First-principles data

r2SCAN-L run on cubic PdTe [Fm3̄m, #225] finished: density of states within about 0.2 eV of the Fermi level = 0.619 states/eV per atom, mean Fermi velocity = 9.369 10⁵ m/s, energy relative to the P63/mmc structure = 57.86 meV/atom
HSE06 hybrid DFT run on hexagonal TaCoPd₆ [P6̄m2, #187] (remark: doubtful: the run may have ended in a false, metastable or unconverged electronic or spin state) finished: density of states within about 0.2 eV of the Fermi level = 0.426 states/eV per atom, spin polarisation near the Fermi level = -44.97 %
LDA (VWN) run on trigonal LaLiCu₂Ni₂ [P3̄m1, #164], (101̄0) biaxial strain, ε = +2% finished: density of states within about 0.2 eV of the Fermi level = 0.557 states/eV per atom
r2SCAN+rVV10 run on La2PdCuO6 [R-3], +3% biaxial strain in the (0001) plane finished: density of states within about 0.2 eV of the Fermi level = 0.455 states/eV per atom